We ran r²SCAN on triclinic Bi$_4$Co$_2$O$_9$ (P1, triclinic) and found that its average volume per atom is 15.6 Å3/atom.

When triclinic BaFeSn (P$\bar{1}$, triclinic) is calculated with r²SCAN, the average volume per atom is 30.8 Å3/atom.

We ran r²SCAN on a (11$\bar{2}$0)-oriented hexagonal Co$_2$BeB surface (P$\bar{6}$m2, hexagonal) and found that its WF is 4.63 eV.

We ran r²SCAN+rVV10 on orthorhombic Ti$_2$SnO$_5$ (Pbca, orthorhombic) and found that its average volume per atom is 12.3 Å3/atom.

We ran r²SCAN on Sc3N (P6322) and found that its theoretical density is 3.41 g/cm³, its energy above the convex hull of competing phases is 114 meV/atom, its cohesive energy (E$_{coh}$) is 5.21 eV per atom and its electronic DOS g(E$_F$) is 0.48 per eV per atom.

When rhombohedral CuMgCrTe$_3$ (R3m, rhombohedral) is calculated with r²SCAN+rVV10 (remark: the magnetic order is undecided), the net magnetization is 0.50 μB/atom.

We ran HSE on Li2La2Ge3 (Cmcm) and found that its theoretical band-gap energy is 0.00 eV.

We ran r²SCAN on hexagonal Re$_3$Tc$_3$MnB$_3$ (P6$_3$mc, hexagonal) and found that its average volume per atom is 11.6 Å3/atom.

We ran r²SCAN+U+rVV10 on triclinic Co$_3$O$_2$(TeO$_3$) (P$\bar{1}$, triclinic) and found that its formation energy per atom is -1.17 eV per atom.

When Sr2NbMoO6 (I4/m) is calculated with r²SCAN, the max. atomic moment is 1.36 μ_B, the μ_0M_s is 0.00 T and the FM stabilisation energy against the most favourable competing order is -169 meV per magnetic atom.

We ran HSE on tetragonal KCoO$_2$ (I$\bar{4}$2d, tetragonal) and found that its theoretical band-gap energy is 2.77 eV.

We ran r²SCAN on Ba1 O3 Pt1 (#221) and found that its net magnetization is 0.00 μB/atom.

When triclinic Fe$_3$V$_2$O$_8$ (P$\bar{1}$, triclinic) is calculated with r²SCAN+U, the max. atomic moment is 3.96 μ_B and the μ_0M_s is 0.26 T.

We ran r²SCAN+rVV10 on cubic TiMnOsAl (F$\bar{4}$3m, cubic) and found that its average volume per atom is 14.0 Å3/atom.

When orthorhombic RbTiCdAs$_2$ (Cccm, orthorhombic) is calculated with r²SCAN, the max. atomic moment is 0.82 μ_B, the μ_0M_s is 0.00 T and the FM stabilisation energy against the most favourable competing order is -3 meV per magnetic atom.

We ran HSE on tetragonal InOsO$_4$ (P$\bar{4}$2$_1$m, tetragonal) and found that its theoretical E$_g$ (direct) is 1.65 eV.

We ran r²SCAN+U on rhombohedral LiCrTc$_2$O$_6$ (R3, rhombohedral) and found that its shear elastic modulus is 93 GPa and its Young's modulus E is 237 GPa.

We ran r²SCAN on monoclinic Ti$_4$O$_3$N$_2$ (C2/m, monoclinic) and found that its formation energy per atom is -2.53 eV per atom.

When trigonal Co$_2$Al$_2$Si (P$\bar{3}$m1, trigonal) is calculated with r²SCAN, the average volume per atom is 12.6 Å3/atom.

When YMnO2(BO3) (C2/m) is calculated with r²SCAN+U, the net magnetization is 0.00 μB/atom.

When hexagonal TbPtIn (P$\bar{6}$2m, hexagonal) is calculated with r²SCAN (remark: 4f moments left out), the net magnetization is 0.00 μB/atom.

When rhombohedral In$_7$P$_5$S$_3$ (R3m, rhombohedral) (light: lamp, lifetime: 1, gap: HSE06, bands: semilocal) is calculated with AMSET (on r²SCAN's bands), the μ$_e$ in the photovoltaic cell is 486.7 cm2/V·s and the hole mobility μ$_p$ in the solar cell is 48.2 cm2/V·s.

We ran r²SCAN on monoclinic SrSb$_2$Te$_4$ (C2/m, monoclinic) and found that its theoretical E$_g$ (direct) is 0.66 eV.

We ran an optimally tuned hybrid (PBE-based) on monoclinic Cu$_2$P$_4$S$_{11}$ (C2, monoclinic) and found that its tuned SR EXX fraction is 32.1 % and its Wannier spread Ω of the orbital used for tuning is 1.97 Å².